Computed values

We ran r2SCAN on r2SCAN+rVV10 geometries on a Cl atom (bonded to Sn, and to Hf of the surface; Cl-Sn 2.37 Å, Cl-surface Hf 2.92 Å) of intact adsorbed SnCl4 on hydroxylated (1̄11) surface of monoclinic HfO₂ with 2.3 terminal and 2.3 bridging OH groups per nm² (surface concentration Γ = 0.76 nm⁻²) (remark: a bond of the surface opens) and found that its ground-state partial charge on Cl from Bader analysis is -0.55 e, its Cl Bader charge (core-hole state, incl. hole charge) is 0.08 e and its Bader electron gain ΔN of the adsorbate in response to core ionization (overestimates the transferred charge) is 0.19.
When a Cl atom (in Cl2Ge; bonded to Ge; one of 2 alike) of the adsorbed product of the step O-H* + O-GeCl3* → (O)2GeCl2* + HCl (earlier: GeCl4 binds at O-H and loses Cl as HCl) on OH-terminated amorphous SiO₂ (4.1 OH nm⁻²) (surface concentration Γ = 0.69 nm⁻²) is calculated with r2SCAN on r2SCAN+rVV10 geometries (remark: one small patch, and a learned potential made the glass; the surface is metastable, as it has a lower form; the product may have lower forms), the ground-state partial charge on Cl from Bader analysis is -0.48 e, the Cl Bader charge (core-hole state, incl. hole charge) is 0.17 e and the Bader electron gain ΔN of the adsorbate in response to core ionization (overestimates the transferred charge) is 0.21.